{"formula": "monoclinic HfO2(010) between Mo(110) electrodes with 5.6 more O per nm²", "case": "O atom (bonded to 2 Hf at 2.23 to 2.28 Å and 3 Mo at 2.27 to 2.47 Å; 1.6 Å into the monoclinic HfO2(010) from the electrode's outer plane) in a stack", "xc": "LAK ΔSCF on r²SCAN geometries", "remark": "atoms' shifts narrowly missed their lab check; one small model of the interface; the oxide's binding energies are probably too high", "O 1s BE (vs. E_F, calibrated to one measured line) [eV]": 530.70}
{"formula": "layer-doped t-ZrO2 (P42/nmc, Sr cation fraction 6.25%, adjacent cation planes parallel to the polar phase's ac plane filled in succession, charge compensated by vacancies on 3.12% of the O sublattice)", "case": "fully relaxed Zr30Sr2O62 supercell", "xc": "DFT (LDA)", "remark": "not checked against measurements", "shortest axis of the pseudocubic unit cell [Å]": 5.077, "middle pseudocubic lattice parameter [Å]": 5.078, "largest of the three pseudocubic cell lengths [Å]": 5.088}
{"formula": "interstitial H in amorphous InGaZnO4 of low density (4.75 g/cm³)", "case": "mean over sites", "xc": "DFT-r2SCAN", "remark": "a learned potential made the glass; probably too shallow; only 16 of 32 sites gave a value; leaves out levels buried in the valence band, so may be too shallow", "E_KS(H, occupied) − E_C at charge state -1 [eV]": -1.18}
{"formula": "tantalum nitride TaN", "sg": "Fm-3m, No. 225", "case": "under uniaxial tension along [111], all other stress components relaxed", "xc": "DFT-r2SCAN", "remark": "in r2SCAN the structure is unstable, or nearly so, even before it's strained", "transverse strain along [1-10] at 45% tensile strain [%]": -8.4, "transverse strain along [1-10] at 47.5% tensile strain [%]": -8.5, "transverse strain along [1-10] at 50% tensile strain [%]": -8.6, "transverse strain along [1-10] at 52.5% tensile strain [%]": -8.7, "transverse strain along [1-10] at 55% tensile strain [%]": -8.7, "transverse strain along [1-10] at 57.5% tensile strain [%]": -8.8}
{"formula": "cleavage of the Si–O bond in the Ga silicate model cluster Si(OH)3-OGa(OH)2(H2O) by aqueous HF", "case": "explicit solvation by 3 further H2O, 1 mol dm⁻³ etchant, by an associative mechanism", "xc": "PBE0-D3(BJ)/SMD//B3LYP-D4", "remark": "this method missed its lab check; includes the metal's uptake of water; the metal may hold too few waters; forms with a further bridge, which can be much lower, were left out", "G(reactant complex) − G(separated reactants) at 25 °C [kJ mol⁻¹]": -16.9, "ΔG_TS1 relative to the sum of the isolated reactants (Si–F bond making, T = 25 °C) [kJ mol⁻¹]": 33.9, "ΔG for forming the first intermediate, an adduct, from the separate reactants at 25 °C [kJ mol⁻¹]": 30.1, "ΔG(separated reactants → TS2) at 25 °C with 2 H transfers in TS2 [kJ mol⁻¹]": 37.5, "ΔG(separated reactants → adduct Int2) at 25 °C [kJ mol⁻¹]": 3.0, "ΔG(separated reactants → Si-O cleavage TS3) at 25 °C [kJ mol⁻¹]": 18.6}
{"formula": "(0001) face of bare ruthenium", "case": "ordered monolayer of the amine C12H27N (R-NH2 → RNH2*, R = dodecyl), 5.29 molecules/nm², 1 per cell", "xc": "optB88-vdW on rev-vdW-DF2 geometries", "remark": "this kind of calculation missed its lab check; such changes were mostly too negative; noisy by about 0.05 eV", "coating-induced work function change [eV]": -3.18}
{"formula": "the aqueous conversion of [RuO(O2)(OH)3]⁻ (trigonal bipyramidal, triplet, ligand bound by 1 O) to [RuO2(HO2)(OH)2]⁻ (trigonal bipyramidal, singlet, ligand bound by 1 O, protonated at O)", "case": "balanced by liquid water; ligand, in any protonation state: peroxide", "xc": "r²SCAN-D4/SMD//B3LYP-D4 with no outer waters", "remark": "not checked against measurements; a ligand is largely a radical, so the oxidation state is only formal", "standard Gibbs free energy change at 25 °C [kJ mol⁻¹]": -9.5}
{"formula": "gaseous CoOI", "case": "name: iodooxocobalt", "xc": "ωB97M-V//ωB97X-D3(BJ)", "remark": "spin-contaminated", "cation energy change on optimisation from the neutral molecule's geometry (cation isomerises) [eV]": -0.69}
{"formula": "intermetallic NiAl", "sg": "Pm-3m, No. 221", "case": "argon interstitial defect, most favorable position, Ar surrounded by 4 Ni and 2 Al atoms", "xc": "DFT-r2SCAN", "q_Bader(Ar) [e]": -0.51, "Bader atomic volume of argon [Å^3]": 13.7}
{"formula": "B solute at the Σ9 (221)[1-10] STGB in fcc Rh", "case": "interstitially segregated, 2.31 solute atoms per square nanometre", "xc": "DFT-r2SCAN", "nearest-neighbor B-Rh distance (shortest) [Å]": 2.09, "QTAIM (Bader) atomic charge of the B solute [e]": 0.16, "grain boundary expansion relative to the clean boundary, measured along the boundary normal [Å]": 0.10}
{"formula": "isolated Zn atom on substrate-free 1H-MoS2 single layer with a through-thickness S divacancy, one S atom missing from each face at the same lateral site", "xc": "RPBE on r²SCAN+rVV10 geometries", "remark": "not checked against measurements; assumes that the spin changes freely", "permeation barrier across the sheet, referenced to the landing site [eV]": 3.04}
{"formula": "reaction 3 CuAl2(s) + Al(CH3)3(g) → Al4C3(s) + 3 CuAl(s) + 9/2 H2(g)", "xc": "RPBE//rev-vdW-DF2", "remark": "this method missed its lab check, putting depositions too far uphill", "electronic energy change of the reaction, ΔE [eV]": 1.31, "Gibbs free energy of reaction at 200 °C and 1 bar partial pressure of each gas [eV]": -0.74, "Gibbs free energy of reaction at 300 °C and 1 bar partial pressure of each gas [eV]": -1.00, "Gibbs free energy of reaction at 400 °C and 1 bar partial pressure of each gas [eV]": -1.27}
{"formula": "w-Al0.75Sc0.25N:Lu with Lu at 8.33% of cation sites", "case": "fully relaxed, single Al32Sc12Lu4N48 SQS", "xc": "r²SCAN+rVV10", "piezoelectrically stiffened longitudinal sound velocity along the c axis [km/s]": 8.13}
{"formula": "α-quartz SiO2", "sg": "P3221", "case": "Re on Si's site, in its lowest form at each charge", "xc": "DFT-r2SCAN", "remark": "not checked against measurements", "(+/0) donor level above the valence band [eV]": 3.08, "pressure coefficient of the energy separation from the VBM up to the (+1/0) level [meV/GPa]": 46, "pressure coefficient of E_C − ε(+1/0) [meV/GPa]": 47}
{"formula": "In-Ga-Zn oxide (amorphous, 1:3:6 metal atomic ratio)", "case": "Ga atom (neighbours O at 1.84, 1.85 and 1.93 Å; nearest metal Zn at 2.97 Å; 1.85 Å from the defect) with the most spin in its sphere at an O vacancy (charge +1; the missing O was bonded to 2 Ga and 2 Zn; nearest metals Ga at 1.9 Å, Zn at 2.4 Å, Zn at 2.4 Å, Ga at 2.7 Å and Ga at 3.5 Å)", "xc": "LAK on r²SCAN geometries", "remark": "a learned potential made the glass; this form is never the stable one in HSE06", "N_s↑ − N_s↓ in the atom's PAW sphere [electrons]": 0.133, "on-site p spin magnetisation within the PAW radius [electrons]": 0.111, "d-orbital spin population in the atom's PAW sphere [electrons]": 0.003}
{"formula": "Si dangling bond (backed by two Ge and one O) with added SH near the interface of HfO2/SiO2 on Si0.75Ge0.25(001) strained to Si", "case": "0.4-Å depth in Si0.75Ge0.25 relative to interface 4, where the lower (001) face of Si0.75Ge0.25 meets SiO2", "xc": "DFT-r2SCAN", "remark": "one site in one model; the site was built around H, so may be tight; a lower structure may be missing; not checked against measurements", "passivation reaction energy (negative if exothermic) exchanging atoms with orthorhombic S8 and H2 molecules (Fermi level at mid-gap of Si0.75Ge0.25) [eV]": -2.16, "passivation reaction energy (negative if exothermic) from H2S, releasing 1/2 H2 (Fermi level at mid-gap of Si0.75Ge0.25) [eV]": -1.87}
{"formula": "substitutional O at a top-layer Si site of Co/Si-terminated CoSi(100)", "case": "structural relaxation displaces oxygen from the site", "xc": "BEEF-vdW on rescaled rev-vdW-DF2 geometries", "remark": "the same calculation in rev-vdW-DF2 missed its lab check on pure metals; the clean slab may be magnetic", "substitutional formation energy E_f (μ_O from gaseous H2O minus H2, μ_Si from bulk solid Si) [eV]": 2.15}
{"formula": "cleavage of the Si–N bond by aqueous OH⁻ in the Si(NH2)3-NHCH3 cluster model of SiCN", "case": "explicit solvation by 3 further H2O, 1 mol dm⁻³ etchant, by an associative mechanism", "xc": "DLPNO-CCSD(T)/CBS//B3LYP-D4 plus ωB97M-V/SMD solvation", "remark": "this method missed its lab check", "G(reactant complex) − G(separated reactants) at 25 °C [kJ mol⁻¹]": 26.8, "ΔG_TS1 relative to the sum of the isolated reactants (Si–O bond making, T = 25 °C) [kJ mol⁻¹]": 80.0, "ΔG for forming the first intermediate, an adduct, from the separate reactants at 25 °C [kJ mol⁻¹]": 44.2, "ΔG(separated reactants → adduct Int2) at 25 °C [kJ mol⁻¹]": 26.8, "product-complex free energy at 25 °C, referenced to the free reactants [kJ mol⁻¹]": -29.2}
{"formula": "solid Hf(C12H14NO)2(NMe2)2 (C12H14NO has SMILES CC([O-])=CC(C)=Nc1ccc(C)cc1)", "case": "molecular solid crystallizing in P21/c, primitive cell containing 4 formula units", "xc": "rev-vdW-DF2", "mean Hf-O bond length [Å]": 2.053, "mean Hf-N bond length [Å]": 2.218, "shortest C···H contact between neighbouring molecules [Å]": 2.71, "min. intermol. C-C dist. [Å]": 3.36, "min. intermol. H-H dist. [Å]": 2.23}
{"formula": "gaseous Zr(O)H", "case": "name: hydridooxozirconium", "xc": "ωB97X-D3(BJ)", "net atomic charge of zirconium in the Hirshfeld scheme [e]": 0.65, "net atomic charge of oxygen in the Hirshfeld scheme [e]": -0.46, "net atomic charge of hydrogen in the Hirshfeld scheme [e]": -0.19, "Hirshfeld spin population ρ_spin(Zr)": 1.00, "Hirshfeld spin population ρ_spin(O)": 0.00, "Hirshfeld spin population ρ_spin(H)": 0.01}
{"formula": "C2* decomposition to 2 C* over CoSi2(111) with Si termination", "xc": "harmonic transition-state theory on RPBE//rev-vdW-DF2", "remark": "the saddle has no imaginary mode on a rigid slab; the barrier may be too low, as DFT didn't follow the whole path", "log₁₀ of the forward rate constant k_f (s⁻¹) at 200 °C": -10.8, "log₁₀ of the forward rate constant k_f (s⁻¹) at 300 °C": -6.7, "log₁₀ of the forward rate constant k_f (s⁻¹) at 400 °C": -3.8}
{"formula": "substoichiometric polar Pca2_1 ZrO2 with uncompensated oxygen vacancies occupying 3.12% of the O sublattice", "case": "single-domain (111)-oriented film, 0% biaxial strain, Zr32O62 supercell, axis 1 along the long axis, axis 3 along the polarization referenced to fluorite", "xc": "DFT-PBEsol", "remark": "not checked against measurements", "effective piezoelectric coefficient d33,f of a clamped film along the film normal [pm/V]": -2.04}
{"formula": "the gas-phase dissociation ZnCl(OH) → ZnCl + OH", "xc": "ωB97M-V//ωB97X-D3(BJ)", "remark": "not checked against measurements", "BDE at 0 K [eV]": 4.12}
{"formula": "isolated neutral Cd–Hg diatomic system", "case": "spin treatment: unrestricted, state: lowest found", "xc": "scalar-relativistic LDA", "remark": "unlike r2SCAN's", "number of unpaired electrons (n_α − n_β) at r = 1.5 Å": 0.00}